Within PET-OMAD-S (machine-learned potential), P1 Pd1 Sc1 (No. 189) is found to have a volume of 15.4 Å³/atom.
Within r2SCAN, a neutral phosphorus monovacancy in Al2 As3 In4 P3 (No. 146) (24-atom simulation cell, with respect to the elemental phases) is found to have a formation energy of 3.46 eV.
A neutral silicon monovacancy (site 5 of 5) in Si11 Sn1 (No. 157) (36 atoms per supercell) was studied in HSE06, where its calculated gap between filled and empty levels equals 0.000 eV.
Fe4 Hf3 Zr1 (No. 123) was studied in PBEsol, where its elastic constant C44 equals 61.88 GPa, its Poisson's ratio (Hill average) equals 0.309, its longitudinal speed of sound in a polycrystal equals 4.982 km/s, its transverse speed of sound in a polycrystal equals 2.620 km/s and its elastic Debye temperature equals 354.0 K.